Computed values

formula  symmetry  method  quadrupole coupling size (Ca) [MHz]  highest NQR line (Ca) [MHz]  field gradient Vzz (Mn) [×10²¹ V/m²]  field gradient's asymmetry (Mn)  quadrupole coupling size (Mn) [MHz]  highest NQR line (Mn) [MHz]
SrCaMn2O6  I-42m  r²SCAN+U  2.06  0.441  1.06  0.00  8.49  2.55